Computed values

At the PET-OMAD-S (machine-learned potential) level, ordered Ga0.5Al0.5Sb0.5As0.5 [I212121] shows a volume per atom of 26 A^3/atom.
At the HSE06 level, the (010) surface of Ba2LaNbO6 [C2/m] (12.3 Å film) shows an EA of 2.2 eV.
At the PET-OMat-S (machine-learned potential) level, a neutral vacant N site (Va_N) (site 1 of 2) in Ti5CN4 [C2/m] (30-atom host supercell, chemical potentials taken from the elemental phases) shows a formation energy of 2.7 eV.
At the HSE06@PBE level, SiO2 (silicon dioxide) [Pna21] shows a calculated largest energy gap near the Fermi level of 7.431 eV and a calculated energy gap between occupied and unoccupied states of 7.431 eV. In the lab, SiO2 (phase not stated) shows a band gap of 9.0 eV (300 K).